First-principles data

Compound, Symmetry, Functional, Result, experiment
Ag2PbO2, C2/c, DFT (r2SCAN), D_calc 8.55 g/cm^3; decomposition energy (negative if stable) -11 meV/atom; cohesive energy per atom 3.48 eV atom⁻¹, -
Ca3Cu2Al7, R-3m, DFT (r2SCAN), D_calc 3.17 g/cm^3; decomposition energy (negative if stable) 3 meV/atom; cohesive energy per atom 3.62 eV atom⁻¹; DOS at E_F 0.36 per eV per atom, -
Tl3GeTe3, P-1, DFT (r2SCAN), D_calc 7.13 g/cm^3; decomposition energy (negative if stable) -18 meV/atom; cohesive energy per atom 2.73 eV atom⁻¹, "density = 7.68 g/cm³ (triclinic, calculated from X-ray cell)"
ZnHfN2, P3m1, DFT (r2SCAN), D_calc 9.37 g/cm^3; decomposition energy (negative if stable) -69 meV/atom; cohesive energy per atom 5.53 eV atom⁻¹, -
Th2SbN2, I4/mmm, DFT (r2SCAN), D_calc 8.94 g/cm^3; decomposition energy (negative if stable) -27 meV/atom; cohesive energy per atom 6.53 eV atom⁻¹; DOS at E_F 0.17 per eV per atom, "density = 9.17 g/cm³ (U2N2Sb type, X-ray density)"
Pr6Ni2N, P21/c, DFT (r2SCAN), D_calc 6.85 g/cm^3; decomposition energy (negative if stable) 16 meV/atom; DOS at E_F 0.77 per eV per atom, -
SrAg2SiSe4, I222, r2SCAN+rVV10, D_calc 5.47 g/cm^3; decomposition energy (negative if stable) -2 meV/atom; cohesive energy per atom 3.85 eV atom⁻¹, -
SrMn2P2, P-3m1, DFT (r2SCAN), D_calc 4.07 g/cm^3; cohesive energy per atom 3.98 eV atom⁻¹, -
Zn2Al2S5, P2_1, DFT (r2SCAN), D_calc 3.07 g/cm^3; decomposition energy (negative if stable) 15 meV/atom; cohesive energy per atom 3.90 eV atom⁻¹, -
Ti3Zn2Ga, Cmmm, DFT (r2SCAN), D_calc 6.16 g/cm^3; decomposition energy (negative if stable) 12 meV/atom; cohesive energy per atom 3.67 eV atom⁻¹; DOS at E_F 0.43 per eV per atom, -
Ga2GeTe, I-42d, DFT (r2SCAN), D_calc 5.32 g/cm^3; decomposition energy (negative if stable) -19 meV/atom; cohesive energy per atom 3.20 eV atom⁻¹, -
CsBeSbSe3, P2_1/c, r2SCAN+rVV10, D_calc 4.50 g/cm^3; decomposition energy (negative if stable) 33 meV/atom; cohesive energy per atom 3.44 eV atom⁻¹, -
ScPO4, Cmcm, r2SCAN+U, D_calc 3.29 g/cm^3; decomposition energy (negative if stable) 61 meV/atom, "ScPO4 (tetragonal, I41/amd): density = 3.7 g/cm³"
AgCuAl2S4, I-42m, DFT (r2SCAN), D_calc 3.73 g/cm^3; decomposition energy (negative if stable) 39 meV/atom; cohesive energy per atom 4.12 eV atom⁻¹, -
RuIr2Te6, C2/m, hybrid DFT (HSE06), D_calc 9.85 g/cm^3; decomposition energy (negative if stable) 20 meV/atom, -
Zr6PtBi2, P-62m, DFT (r2SCAN), D_calc 9.40 g/cm^3; decomposition energy (negative if stable) -55 meV/atom; cohesive energy per atom 5.54 eV atom⁻¹; DOS at E_F 0.63 per eV per atom, -
Ti2ZnN, Cmcm, r2SCAN+rVV10, D_calc 5.83 g/cm^3; decomposition energy (negative if stable) -6 meV/atom; cohesive energy per atom 5.29 eV atom⁻¹; DOS at E_F 0.52 per eV per atom, -
Ge5Te6, R-3m, rev-vdW-DF2, D_calc 6.22 g/cm^3; decomposition energy (negative if stable) 16 meV/atom; DOS at E_F 0.59 per eV per atom, -
Ni3Pd7, C2/m, DFT (r2SCAN), D_calc 11.00 g/cm^3; cohesive energy per atom 4.25 eV atom⁻¹, -
LiV(HAsO4)(AsO4), Pc, r2SCAN+U, D_calc 3.79 g/cm^3; decomposition energy (negative if stable) 39 meV/atom, -
LuAP (LuAlO3), -, DFT (r2SCAN), D_calc 8.37 g/cm^3; decomposition energy (negative if stable) 8 meV/atom; cohesive energy per atom 6.90 eV atom⁻¹, "density = 8.4 g/cm³ (298 K, Ce-activated)"
CaNdB12, Fm-3m, DFT (r2SCAN), D_calc 3.71 g/cm^3; decomposition energy (negative if stable) -4 meV/atom; DOS at E_F 0.06 per eV per atom, -
Cu3TeS2, C2/m, hybrid DFT (HSE06), D_calc 5.42 g/cm^3; decomposition energy (negative if stable) 98 meV/atom, -
FeIr2, Immm, DFT (r2SCAN), D_calc 17.97 g/cm^3; decomposition energy (negative if stable) 97 meV/atom; cohesive energy per atom 6.35 eV atom⁻¹; DOS at E_F 0.95 per eV per atom, -
Ba6SnO2, C2/m, r2SCAN+rVV10, D_calc 4.39 g/cm^3; decomposition energy (negative if stable) 110 meV/atom; cohesive energy per atom 3.95 eV atom⁻¹; DOS at E_F 0.38 per eV per atom, -
Zr3PbO, Cmcm, DFT (r2SCAN), D_calc 8.84 g/cm^3; decomposition energy (negative if stable) 120 meV/atom; cohesive energy per atom 5.80 eV atom⁻¹; DOS at E_F 0.71 per eV per atom, -
Ca9Pb3O2, P-3m1, DFT (r2SCAN), D_calc 4.75 g/cm^3; decomposition energy (negative if stable) 19 meV/atom; cohesive energy per atom 3.74 eV atom⁻¹, -
TaFe4Ir, P3m1, DFT (r2SCAN), D_calc 12.39 g/cm^3; decomposition energy (negative if stable) 53 meV/atom; cohesive energy per atom 5.79 eV atom⁻¹; DOS at E_F 0.49 per eV per atom, -
Pr2Co15Ga2, R-3m, DFT (r2SCAN), D_calc 8.57 g/cm^3; decomposition energy (negative if stable) 119 meV/atom; DOS at E_F 0.66 per eV per atom, -
Zr5AlPb2, I4/mcm, DFT (r2SCAN), D_calc 8.34 g/cm^3; decomposition energy (negative if stable) -38 meV/atom; cohesive energy per atom 5.14 eV atom⁻¹; DOS at E_F 0.85 per eV per atom, -
Ba5Ta4O15, P-3m1, r2SCAN+rVV10, D_calc 8.04 g/cm^3; decomposition energy (negative if stable) -55 meV/atom; cohesive energy per atom 7.02 eV atom⁻¹, -
GaS, R-3m, r2SCAN+rVV10, D_calc 3.91 g/cm^3; decomposition energy (negative if stable) 6 meV/atom; cohesive energy per atom 3.82 eV atom⁻¹, "GaS (hexagonal (lamellar), P63/mmc): density = 3.86 g/cm³"